perovskite CaTiO3 with 1 Ti for Ca and 1 Ca vacancy in 8 formula units, lowest arrangement found, stress-free
functional: LDA
remark: not checked against measurements
energy relative to 0.75 perovskite CaTiO3 + 0.375 rutile TiO2: 172.3 meV per formula unit